DFT results

Task: estimate the r²SCAN result for BeB2C2 in Pmmn.
Answer: rigidity modulus 163 GPa, Young's modulus E 386 GPa, Poisson's ratio 0.18, crystallographic density Dx 2.33 g/cc, B 173 GPa and universal anisotropy index A^U 3.8

Task: estimate the r²SCAN result for ZnMoZrHf in P4mm, tetragonal.
Answer: rigidity modulus 41.3 GPa, Young's modulus E 112 GPa, Poisson's ratio 0.35, crystallographic density Dx 9.72 g/cc, B 125 GPa and universal anisotropy index A^U 0.47

Task: estimate the r²SCAN result for In9Rh2Ba in P6/mmm, hexagonal.
Answer: rigidity modulus 32.9 GPa, Young's modulus E 84.3 GPa, Poisson's ratio 0.28, crystallographic density Dx 7.73 g/cc, B 63.0 GPa and universal anisotropy index A^U 0.14

Task: estimate the r²SCAN result for In4MgCa3 in P4/mmm, tetragonal.
Answer: rigidity modulus 21.2 GPa, Young's modulus E 54.1 GPa, Poisson's ratio 0.27, crystallographic density Dx 4.69 g/cc, B 39.8 GPa and universal anisotropy index A^U 2.3

When BaBrCl (Pnma) is measured, the density is 4.5 g/cm³ (Eu-doped).
Q: What does r²SCAN+rVV10 give for PbCl2-type BaBrCl?
A: The rigidity modulus is 7.2 GPa, the Young's modulus E is 19.5 GPa, the Poisson's ratio is 0.35, the crystallographic density Dx is 4.33 g/cc, the B is 21.6 GPa and the universal anisotropy index A^U is 3.3.

Task: estimate the r²SCAN result for Ca2Pd7ZnP3 in I-4m2.
Answer: rigidity modulus 43.0 GPa, Young's modulus E 116 GPa, Poisson's ratio 0.35, crystallographic density Dx 7.52 g/cc, B 129 GPa and universal anisotropy index A^U 0.11

Task: estimate the r²SCAN+U result for BaMnSe2O8 in R-3, rhombohedral.
Answer: rigidity modulus 27.8 GPa, Young's modulus E 70.6 GPa, Poisson's ratio 0.27, crystallographic density Dx 4.65 g/cc, B 49.5 GPa and universal anisotropy index A^U 1.1

Task: estimate the r²SCAN+U result for Ni3Fe4P6O24 in P-1, triclinic.
Answer: rigidity modulus 61.0 GPa, Young's modulus E 156 GPa, Poisson's ratio 0.28, crystallographic density Dx 3.98 g/cc, B 115 GPa and universal anisotropy index A^U 0.39

Q: What does r²SCAN give for V3S4 in P63/m, hexagonal?
A: The rigidity modulus is 47.2 GPa, the Young's modulus E is 111 GPa, the Poisson's ratio is 0.18, the crystallographic density Dx is 3.62 g/cc, the B is 57.4 GPa and the universal anisotropy index A^U is 0.23.

Task: estimate the r²SCAN+rVV10 result for C24H22N4O6 in P-1.
Answer: rigidity modulus 7.3 GPa, Young's modulus E 19.1 GPa, Poisson's ratio 0.31, crystallographic density Dx 1.53 g/cc, B 12.8 GPa and universal anisotropy index A^U 6.0

Task: estimate the r²SCAN result for Mg4Ca3Sr in P4/mmm, tetragonal.
Answer: rigidity modulus 14.8 GPa, Young's modulus E 37.0 GPa, Poisson's ratio 0.25, crystallographic density Dx 1.94 g/cc, B 24.8 GPa and universal anisotropy index A^U 2.8

Q: What does r²SCAN give for V3Ta2Ge in P63/mmc, hexagonal?
A: The rigidity modulus is 70.4 GPa, the Young's modulus E is 189 GPa, the Poisson's ratio is 0.34, the crystallographic density Dx is 10.9 g/cc, the B is 196 GPa and the universal anisotropy index A^U is 0.16.

Task: estimate the r²SCAN result for BiCuOS in P4/nmm.
Answer: rigidity modulus 37.2 GPa, Young's modulus E 98.8 GPa, Poisson's ratio 0.33, crystallographic density Dx 8.29 g/cc, B 93.4 GPa and universal anisotropy index A^U 0.32

Q: What does r²SCAN give for Pd8InSb2 in C2/m?
A: The rigidity modulus is 33.6 GPa, the Young's modulus E is 93.4 GPa, the Poisson's ratio is 0.39, the crystallographic density Dx is 10.9 g/cc, the B is 138 GPa and the universal anisotropy index A^U is 1.3.

Q: What does r²SCAN give for Sc5CP2 in Pbam, orthorhombic?
A: The rigidity modulus is 69.5 GPa, the Young's modulus E is 170 GPa, the Poisson's ratio is 0.22, the crystallographic density Dx is 3.63 g/cc, the B is 98.2 GPa and the universal anisotropy index A^U is 0.82.

Task: estimate the r²SCAN+U result for V4MgO10 in Amm2, orthorhombic.
Answer: rigidity modulus 23.8 GPa, Young's modulus E 65.0 GPa, Poisson's ratio 0.36, crystallographic density Dx 3.18 g/cc, B 70.4 GPa and universal anisotropy index A^U 7.8

Q: What does r²SCAN+rVV10 give for cubic antiperovskite BiBa3N?
A: The rigidity modulus is 29.8 GPa, the Young's modulus E is 72.0 GPa, the Poisson's ratio is 0.21, the crystallographic density Dx is 6.30 g/cc, the B is 41.2 GPa and the universal anisotropy index A^U is 0.04.

Q: What does r²SCAN+U give for VZrO4 in P2/c, monoclinic?
A: The rigidity modulus is 99.6 GPa, the Young's modulus E is 262 GPa, the Poisson's ratio is 0.31, the crystallographic density Dx is 5.48 g/cc, the B is 231 GPa and the universal anisotropy index A^U is 0.24.

Q: What does r²SCAN give for Ga3Cu2Ca in P6/mmm, hexagonal?
A: The rigidity modulus is 56.8 GPa, the Young's modulus E is 140 GPa, the Poisson's ratio is 0.23, the crystallographic density Dx is 6.30 g/cc, the B is 86.0 GPa and the universal anisotropy index A^U is 0.11.

Q: What does r²SCAN give for Pd3RhLa4 in Pmm2, orthorhombic?
A: The rigidity modulus is 19.1 GPa, the Young's modulus E is 52.6 GPa, the Poisson's ratio is 0.38, the crystallographic density Dx is 8.09 g/cc, the B is 73.1 GPa and the universal anisotropy index A^U is 0.81.

Task: estimate the r²SCAN result for Pt2Mg4LaBa in Amm2, orthorhombic.
Answer: rigidity modulus 24.8 GPa, Young's modulus E 63.9 GPa, Poisson's ratio 0.29, crystallographic density Dx 6.40 g/cc, B 49.2 GPa and universal anisotropy index A^U 0.86

Q: What does r²SCAN give for Pt3Sc2Si2 in Pbam, orthorhombic?
A: The rigidity modulus is 98.2 GPa, the Young's modulus E is 249 GPa, the Poisson's ratio is 0.27, the crystallographic density Dx is 10.8 g/cc, the B is 179 GPa and the universal anisotropy index A^U is 0.13.

In experiments on Al2BaO4 (P63), the density is 3.99 g/cm³.
Task: estimate the r²SCAN result for paraelectric Al2BaO4.
Answer: rigidity modulus 40.1 GPa, Young's modulus E 105 GPa, Poisson's ratio 0.31, crystallographic density Dx 4.07 g/cc, B 92.9 GPa and universal anisotropy index A^U 0.72

Q: What does r²SCAN give for Au2AgMn in P4/mmm, tetragonal?
A: The rigidity modulus is 23.0 GPa, the Young's modulus E is 64.9 GPa, the Poisson's ratio is 0.41, the crystallographic density Dx is 13.6 g/cc, the B is 120 GPa and the universal anisotropy index A^U is 22.

Experiment gives Ti2MnO4 (spinel, Fd-3m) a density of 4.37 g/cm³ (pycnometry).
Task: estimate the r²SCAN+U result for Ti2MnO4 in I41/a, tetragonal.
Answer: rigidity modulus 49.6 GPa, Young's modulus E 135 GPa, Poisson's ratio 0.36, crystallographic density Dx 4.38 g/cc, B 162 GPa and universal anisotropy index A^U 0.39

Q: What does r²SCAN give for Sn2InZnBa in I-4m2, tetragonal?
A: The rigidity modulus is 12.7 GPa, the Young's modulus E is 34.7 GPa, the Poisson's ratio is 0.36, the crystallographic density Dx is 6.33 g/cc, the B is 42.8 GPa and the universal anisotropy index A^U is 3.9.

Task: estimate the r²SCAN result for Au2AgAl in P4/mmm.
Answer: rigidity modulus 30.1 GPa, Young's modulus E 83.9 GPa, Poisson's ratio 0.39, crystallographic density Dx 13.2 g/cc, B 131 GPa and universal anisotropy index A^U 2.4

Q: What does r²SCAN give for Ca3CuAl3Sn2 in P-62m?
A: The rigidity modulus is 42.2 GPa, the Young's modulus E is 102 GPa, the Poisson's ratio is 0.20, the crystallographic density Dx is 4.09 g/cc, the B is 57.0 GPa and the universal anisotropy index A^U is 0.27.

Q: What does r²SCAN give for Mg4Co7P6 in Im-3m?
A: The rigidity modulus is 115 GPa, the Young's modulus E is 280 GPa, the Poisson's ratio is 0.21, the crystallographic density Dx is 5.64 g/cc, the B is 163 GPa and the universal anisotropy index A^U is 0.01.

Task: estimate the r²SCAN result for FeWB in Pnma, orthorhombic.
Answer: rigidity modulus 177 GPa, Young's modulus E 440 GPa, Poisson's ratio 0.24, crystallographic density Dx 13.3 g/cc, B 284 GPa and universal anisotropy index A^U 0.43

Task: estimate the r²SCAN result for GaSc in Cmmm, orthorhombic.
Answer: rigidity modulus 46.6 GPa, Young's modulus E 118 GPa, Poisson's ratio 0.27, crystallographic density Dx 5.12 g/cc, B 84.5 GPa and universal anisotropy index A^U 1.0

Q: What does r²SCAN give for Sn2Al3ZnY3 in P-62m, hexagonal?
A: The rigidity modulus is 45.4 GPa, the Young's modulus E is 114 GPa, the Poisson's ratio is 0.25, the crystallographic density Dx is 5.41 g/cc, the B is 76.1 GPa and the universal anisotropy index A^U is 0.29.